{"compound": "CdGaF5", "space_group": "C2/c", "system": "carriers: electrons", "method": "HSE06 with spin-orbit coupling where it matters, over all directions", "mean electron mass [electron masses]": 0.46}
{"compound": "Cl1 Cu2 S1(0001) surface", "space_group": "No. 164", "method": "DFT (r2SCAN)", "surface energy [J/m²]": 0.03}